Σ3 (111)[1-10] symmetric tilt grain-boundary diffusion of the substitutional Cu–vacancy pair, vacancy on Ru sites, in CsCl-type RuAl by RPBE (remark: not checked against measurements) -> energy change on moving the defect from bulk RuAl to the boundary (negative if energetically favourable) -0.81 eV